DFT results

Compound & Space group & System & Functional & Remark & Result \\
\hline
amorphous Ga-Zn-O with Ga:Zn = 1:5 & - & Zn atom (with a share of the trapped electrons; neighbours O at 1.96 and 2.05 Å; nearest metal Zn at 2.41 Å; 4.02 Å from the defect) at interstitial H (charge -1; as a hydroxyl; nearest metals Zn at 2.4 Å, Zn at 2.4 Å, Zn at 2.6 Å, Zn at 2.6 Å and Zn at 2.7 Å) & HSE06 on r²SCAN geometries & such values missed their lab check; a learned potential made the glass; metals trap two of the electrons, and in HSE06 such forms are almost never as stable as charge +1; includes a lasting rearrangement of the glass; the sign means little, as η is near 1 & ⁶⁷Zn NQCC (C_Q) 39.9 MHz; η$_Q$ 0.92 \\
an adlayer of Me-amd on Co/Si-terminated CoSi(100) & - & 1.56 nm² cell, Me-amd: N,N'-dimethylacetamidinate & RPBE//rev-vdW-DF2 & not checked against measurements; at best metastable in rev-vdW-DF2; a forced packing, past saturation & coverage-dependent average formation energy per adsorbate, θ = 4.5 nm⁻², relative to CH$_4$, NH$_3$ and H$_2$ in the gas phase 6.38 eV \\
gas-phase ion-pair formation e⁻ + SiHMe → SiH⁺ + CH3⁻ + e⁻ & - & - & PBE0-D3(BJ)//ωB97X-D3(BJ) & not checked against measurements & reaction threshold energy from thermochemistry at 0 K 11.20 eV \\
HfZrO$_4$ & Pc & C-C pair (C$_{\mathrm{O}}$–C$_{\mathrm{O}}$), orthorhombic (polar), alternately stacked (001) planes of Hf and Zr, defect charge -2, first site: O–Hf 2.12–2.24 Å (×2) and O–Zr 2.15–2.26 Å (×2), second site: O–Zr 2.03–2.16 Å (×2) and O–Hf 2.13 Å (×1) & r²SCAN & such values missed their lab check, which had only other elements; the frozen core may make Hf's shifts 10 to 20% too large & initial-state Hf 4f core-level binding energy shift relative to the pristine crystal for an atom 2.1 Å from the defect center -1.11 eV; initial-state Hf 4f core-level binding energy shift relative to the pristine crystal for an atom 3.0 Å from the defect center -0.24 eV; initial-state Hf 4f core-level binding energy shift relative to the pristine crystal for an atom 3.5 Å from the defect center -0.39 eV \\
O vacancy near the amorphous HfO$_2$/amorphous In$_2$O$_3$ interface & - & at a depth of 0.5 Å in amorphous In$_2$O$_3$ from interface 2, with 1 Hf and 2 In nearest neighbors & HSE06 & one site in one model; one charge is only metastable; the glass itself may hold the carrier; this method missed its lab check; includes rebonding & vertical charge transition level above the VBM of amorphous In$_2$O$_3$ (charge 0 → +1) 1.40 eV; E$_{rel}$ (q: 0 → +1, after the vertical transition) 0.99 eV; total mass-weighted displacement, +1/0 7.0 amu^½ Å \\
clean CoSi$_2$(111) surface with Si–Co–Si trilayer termination & - & intact adsorbed MeSH, adsorbed at a surface density of 0.91 × 10¹⁴ per cm² & r²SCAN on r²SCAN+rVV10 geometries & - & Φ_(surface+adsorbate) 4.45 eV \\
gaseous NiCpF & - & name: (cyclopentadienyl)fluoronickel & ωB97M-V//ωB97X-D3(BJ) & not checked against measurements & vertical electron affinity EA_v 0.98 eV; vertical detachment energy of the anion 1.86 eV \\
the gas-phase dissociation VO2Cl → VO2 + Cl & - & - & PBE0-D3(BJ)//ωB97X-D3(BJ) & not checked against measurements & ΔE$_{diss}$(0 K) 4.17 eV \\